Within hybrid DFT (HSE06), Sc4InGaON5 (space group P1, triclinic) (close pair) is found to have a calculated gap between filled and empty levels of 0.000 eV.
Cl substituting for S (site 3 of 4) in AgS2 (space group Cc) (1 in 32) was studied in hybrid DFT (HSE06), where its calculated gap between filled and empty levels equals 1.260 eV, its net spin moment of the cell equals 1 μB and its largest spin moment on one atom equals 0.286 μB.
Hf on the In site (site 2 of 2) in In2Al2BAs5 (space group R3m, rhombohedral) (1 in 8) was studied in DFT (r2SCAN) (remark: doubtful: the moment doesn't fit the electron count, so bands are partly filled on this k-mesh), where its calculated gap between filled and empty levels equals 0.000 eV.
Ir on the Ta site in Ba2BiTaO6 (space group R-3, rhombohedral) (1 in 4) was studied in MN15, where its calculated gap between filled and empty levels equals 2.908 eV, its net spin moment of the cell equals 2 μB and its largest spin moment on one atom equals 1.338 μB.